Task: estimate the PBE0-D3(BJ) result for the gas-phase reaction InH(NMe2)2 → In(NMe2)2 + H (remark: not checked against measurements).
Answer: bond dissociation enthalpy at 298 K 274.7 kJ/mol and reaction entropy at 298 K and 1 bar 112 J/(mol K)

Q: What does ωB97M(2)//PBE0-D3(BJ) give for the gas-phase reaction Te(iPr)Cl → TeCl + iPr (remark: spin-orbit coupling is treated only roughly)?
A: The bond dissociation enthalpy at 298 K is 216.2 kJ/mol.

Task: estimate the PBE0-D3(BJ) result for the gas-phase reaction MoCp(CO)2(NO) → Mo(CO)2(NO) + Cp (remark: not checked against measurements).
Answer: bond dissociation enthalpy at 298 K 484.1 kJ/mol and reaction entropy at 298 K and 1 bar 214 J/(mol K)

Q: What does CCSD(T)//PBE0-D3(BJ) give for the gas-phase reaction Sn(SH)4 → Sn(SH)3 + SH (remark: not checked against measurements)?
A: The bond dissociation enthalpy at 298 K is 281.5 kJ/mol.

Task: estimate the r2SCAN-D4//PBE0-D3(BJ) result for the gas-phase reaction GaMe2F → GaMe2 + F (remark: not checked against measurements).
Answer: bond dissociation enthalpy at 298 K 561.3 kJ/mol

Q: What does r2SCAN-D4//PBE0-D3(BJ) give for the gas-phase reaction ScCp2Me → ScCp2 + Me (remark: not checked against measurements)?
A: The bond dissociation enthalpy at 298 K is 241.6 kJ/mol.

Q: What does ωB97M(2)//PBE0-D3(BJ) give for the gas-phase reaction AlCl2(NSi2H6) → AlCl2 + NSi2H6 (NSi2H6: disilylamido) (remark: not checked against measurements)?
A: The bond dissociation enthalpy at 298 K is 471.9 kJ/mol.

Q: What does r2SCAN-D4//PBE0-D3(BJ) give for the gas-phase reaction CrCp2 → CrCp + Cp (remark: not checked against measurements; a ground state's spin is unsure)?
A: The bond dissociation enthalpy at 298 K is 393.1 kJ/mol.

Q: What does r2SCAN-D4//PBE0-D3(BJ) give for the gas-phase reaction Sn(OAc)2 → Sn(OAc) + OAc (remark: not checked against measurements)?
A: The bond dissociation enthalpy at 298 K is 378.3 kJ/mol.

Task: estimate the CCSD(T)//PBE0-D3(BJ) result for the gas-phase reaction Zr(NMe2)3(NEtMe) → Zr(NMe2)2(NEtMe) + NMe2 (remark: not checked against measurements).
Answer: bond dissociation enthalpy at 298 K 374.9 kJ/mol

Task: estimate the r2SCAN-D4//PBE0-D3(BJ) result for the gas-phase reaction Si(NMe2)3 → Si(NMe2)2 + NMe2 (remark: not checked against measurements).
Answer: bond dissociation enthalpy at 298 K 196.4 kJ/mol

Q: What does ωB97M-V//PBE0-D3(BJ) give for the gas-phase reaction ZnF(OH) → Zn(OH) + F?
A: The bond dissociation enthalpy at 298 K is 511.4 kJ/mol, the Gibbs energy of reaction at 298 K and 1 bar is 471 kJ/mol, the Gibbs energy of reaction at 500 K and 1 bar is 444 kJ/mol and the Gibbs energy of reaction at 700 K and 1 bar is 417 kJ/mol.